- bcc Cs: r2SCAN nearest-neighbour spacing d(Cs–Cs) 5.43 Å
- Sc3BiAsO in #11: r2SCAN closest Sc–O contact distance 2.03 Å, closest Sc–As contact distance 2.67 Å, closest Sc–Bi contact distance 2.97 Å
- RaPa2S6 in #162: r²SCAN+rVV10 closest Pa–S contact distance 2.64 Å, closest Ra–S contact distance 3.24 Å
- Cu4Au3Ga2 in #12: r2SCAN closest Cu–Ga contact distance 2.51 Å, closest Au–Ga contact distance 2.59 Å
- Au4Al3 in I4/mmm: r2SCAN closest Au–Al contact distance 2.59 Å
- KSnAsTe3 in #11: r²SCAN+rVV10 closest As–Te contact distance 2.71 Å, closest Sn–Te contact distance 2.87 Å, closest K–Sn contact distance 3.54 Å
- Tb5Ge3B in P63/mcm: r2SCAN closest Tb–B contact distance 2.60 Å, closest Tb–Ge contact distance 3.00 Å
- Gd2CoAl4Ge2 in #139: r2SCAN closest Co–Al contact distance 2.43 Å, closest Al–Ge contact distance 2.79 Å, closest Gd–Ge contact distance 2.95 Å
- Zr2ON2 in C2/m: r2SCAN closest Zr–O contact distance 2.08 Å, closest Zr–N contact distance 2.09 Å
- Ag3OsBr2F6 in C2/m: r2SCAN closest Os–F contact distance 1.89 Å, closest Ag–Br contact distance 2.58 Å
- Cs3Ho2YS6 in #12: r²SCAN+rVV10 closest Ho–S contact distance 2.75 Å, closest Y–S contact distance 2.76 Å, closest Cs–S contact distance 3.45 Å
- ZrCo2SiB in #107: r2SCAN closest Co–B contact distance 2.07 Å, closest Si–B contact distance 2.18 Å, closest Zr–Co contact distance 2.76 Å
- TlTiO(PO4) in #33: r2SCAN closest P–O contact distance 1.53 Å, closest Ti–O contact distance 1.77 Å, closest Tl–O contact distance 2.70 Å
- C10H18BF3NO3PS in #2: r²SCAN+rVV10 closest C–H contact distance 1.08 Å, closest C–F contact distance 1.34 Å, closest C–N contact distance 1.35 Å, closest B–N contact distance 1.43 Å, closest O–S contact distance 1.45 Å, closest C–P contact distance 1.80 Å
- Cs2Co3S4 in #194: r2SCAN closest Co–S contact distance 2.20 Å, closest Cs–S contact distance 3.49 Å
- Rb2KThF8 in #119: r2SCAN closest Th–F contact distance 2.33 Å, closest K–F contact distance 2.76 Å, closest Rb–F contact distance 2.82 Å